First-principles data

WVO4 [Pmn21]
functional: rev-vdW-DF2+U
density of states N(E) averaged over approximately EF ± 0.4 eV: 0.261 states/eV per atom
spin polarization near the Fermi level: 13.07 %
maximum local spin moment: 1.764 μ_B

monoclinic Ti3C2N [C2/m]
functional: HISS+SOC
density of states N(E) averaged over approximately EF ± 0.4 eV: 0.183 states/eV per atom

rock-salt scandium monosulfide [Fm-3m]
functional: HSE06
density of states N(E) averaged over approximately EF ± 0.4 eV: 0.457 states/eV per atom

Ta2Nb3C2N3 [P3m1], P substituting for C (next to 6 Ta), 1 in 8
functional: PBEsol
density of states N(E) averaged over approximately EF ± 0.4 eV: 0.432 states/eV per atom

PtPd3In4 [R3], neutral Pd interstitial, 32-atom cell
functional: PBEsol
density of states N(E) averaged over approximately EF ± 0.4 eV: 0.301 states/eV per atom

orthorhombic La2Ni3IrSn4 [C222]
functional: HSE06
density of states N(E) averaged over approximately EF ± 0.4 eV: 0.493 states/eV per atom

tetragonal ScPd14Ag [P4/mmm]
functional: BEEF-vdW
density of states N(E) averaged over approximately EF ± 0.4 eV: 1.211 states/eV per atom

ZrTaNbMoS8 [Pmm2]
functional: r2SCAN+D3(BJ)
remark: doubtful: two programs disagree under rVV10
density of states N(E) averaged over approximately EF ± 0.4 eV: 0.364 states/eV per atom

tetragonal Ti3Ta2NbRu6 [I4mm], neutral Ru on the Ti site (site 3 of 3), 24-site supercell
functional: r2SCAN
density of states N(E) averaged over approximately EF ± 0.4 eV: 0.585 states/eV per atom

monoclinic La2Ni3Ga2 [P21/m], In on the Ga site, sublattice concentration 1/8
functional: r2SCAN
density of states N(E) averaged over approximately EF ± 0.4 eV: 0.661 states/eV per atom

monoclinic WTi8CrC10 [C2/m], neutral W on the Ti site (site 2 of 4), 40-site supercell
functional: HSE06
density of states N(E) averaged over approximately EF ± 0.4 eV: 0.165 states/eV per atom
spin polarization near the Fermi level: -11.18 %
total spin magnetic moment of the cell: 5.119 μ_B
maximum local spin moment: 2.444 μ_B

trigonal Ti9VSi6 [P312], neutral vanadium self-interstitial, 32-site supercell
functional: PBEsol
density of states N(E) averaged over approximately EF ± 0.4 eV: 0.717 states/eV per atom

MoVSe4 [P-3m1], Bi substituting for V, 1 in 6
functional: rVV10
density of states N(E) averaged over approximately EF ± 0.4 eV: 0.299 states/eV per atom
spin polarization near the Fermi level: -7.99 %
total spin magnetic moment of the cell: 3.859 μ_B
maximum local spin moment: 0.964 μ_B

tetragonal Ru2ZnO6 [P42/mnm]
functional: PBEsol
density of states N(E) averaged over approximately EF ± 0.4 eV: 0.571 states/eV per atom
G_Hill: 81.46 GPa
Young's modulus E in the Hill approximation: 217.7 GPa
elastic stiffness coefficient c11: 251.9 GPa
elastic stiffness coefficient c12: 202.3 GPa
elastic stiffness coefficient c13: 174.5 GPa

orthorhombic lead dioxide (PbO2) [Pnma], Ti on the Pb site, sublattice concentration 1/8
functional: r2SCAN
density of states N(E) averaged over approximately EF ± 0.4 eV: 0.229 states/eV per atom

orthorhombic dimolybdenum carbide (Mo2C) [Pbcn], B on the C site, sublattice concentration 1/8
functional: PBEsol
density of states N(E) averaged over approximately EF ± 0.4 eV: 0.548 states/eV per atom

rhombohedral MnGa4 [R-3m], Cu on the Ga site, sublattice concentration 1/24
functional: optPBE-vdW
density of states N(E) averaged over approximately EF ± 0.4 eV: 0.365 states/eV per atom
total spin magnetic moment of the cell: 0.000 μ_B
maximum local spin moment: 0.844 μ_B

tetragonal Sr4Zn [I4/mmm], neutral Sr vacancy (13-fold site), 25-site supercell
functional: r2SCAN+rVV10
density of states N(E) averaged over approximately EF ± 0.4 eV: 1.111 states/eV per atom

monoclinic ordered Sn0.1875Ge0.0625Si0.75 [Cm], neutral Sn vacancy (next to 3 Si and 1 Sn), 32-site supercell
functional: PBEsol
remark: doubtful: it relaxed to a cell whose proportions differ from the given one's by over 8%
density of states N(E) averaged over approximately EF ± 0.4 eV: 0.168 states/eV per atom

Cs2ZnF5 [P4/mmm], neutral H interstitial, 32-atom cell
functional: PBEsol
remark: doubtful: the average over energy may be far from the value at the Fermi level itself, and can even change the other way
density of states N(E) averaged over approximately EF ± 0.4 eV: 0.552 states/eV per atom

MoP2 [Cmc21], Ni substituting for Mo, 1 in 12
functional: r2SCAN+rVV10
density of states N(E) averaged over approximately EF ± 0.4 eV: 0.215 states/eV per atom

orthorhombic V4NiPd2 [Cmmm]
functional: r2SCAN+rVV10
density of states N(E) averaged over approximately EF ± 0.4 eV: 1.049 states/eV per atom
enthalpy of mixing ΔH_mix from the P6/mmm end members V4Ni3 and V4Pd3: 3.27 meV atom⁻¹

MnPSe4 [C2/m], As substituting for Se (next to 1 Mn and 2 P), 1 in 24
functional: rVV10
density of states N(E) averaged over approximately EF ± 0.4 eV: 0.375 states/eV per atom
spin polarization near the Fermi level: -13.60 %
total spin magnetic moment of the cell: 13.34 μ_B
maximum local spin moment: 2.676 μ_B

Ti3Co5B2 [P4/mbm]
functional: r2SCAN
density of states N(E) averaged over approximately EF ± 0.4 eV: 0.597 states/eV per atom

Ti4PdS8 [C2/m], neutral Pd interstitial, 26-atom cell
functional: r2SCAN+SOC
density of states N(E) averaged over approximately EF ± 0.4 eV: 0.362 states/eV per atom

orthorhombic InCu3O2 [Pccm]
functional: vdW-DF
density of states N(E) averaged over approximately EF ± 0.4 eV: 0.145 states/eV per atom

tetragonal Mo2RhAl [P4/mmm]
functional: r2SCAN+rVV10
density of states N(E) averaged over approximately EF ± 0.4 eV: 0.652 states/eV per atom

rhombohedral silver indium selenide (AgInSe2) [R-3m], Pb on the In site, sublattice concentration 1/7
functional: sX-LDA
density of states N(E) averaged over approximately EF ± 0.4 eV: 0.373 states/eV per atom

tetragonal Pd2AuGa2 [P4/mbm], Cu on the Au site, sublattice concentration 1/6
functional: r2SCAN
density of states N(E) averaged over approximately EF ± 0.4 eV: 0.280 states/eV per atom

Ba4La4SbAs3 [Amm2]
functional: PBEsol
remark: doubtful: it relaxed to a cell whose proportions differ from the given one's by over 8%
density of states N(E) averaged over approximately EF ± 0.4 eV: 0.989 states/eV per atom
G_Hill: 16.38 GPa
Young's modulus E in the Hill approximation: 42.86 GPa
frequency of the highest optical mode at Γ in the computed cell: 143.3 cm-1
enthalpy of mixing ΔH_mix from the I4/mmm end members BaLaSb and BaLaAs: 8.087 meV atom⁻¹
νH: 0.309

trigonal ZrCoZn [P31m]
functional: r2SCAN
density of states N(E) averaged over approximately EF ± 0.4 eV: 0.832 states/eV per atom

V2Co3Pt [Cmmm]
functional: AM05
density of states N(E) averaged over approximately EF ± 0.4 eV: 1.104 states/eV per atom